Computed values

Mg2SeTe [R-3m], under 2 GPa
functional: PET-OMAD-S (machine-learned potential)
mean lattice thermal conductivity at 300 K: 3.848 W/(m K)
lattice thermal conductivity across the c axis at 300 K: 3.659 W/(m K)
lattice thermal conductivity along the c axis at 300 K: 4.224 W/(m K)
mean lattice thermal conductivity at 300 K with a single isotope of each element: 3.925 W/(m K)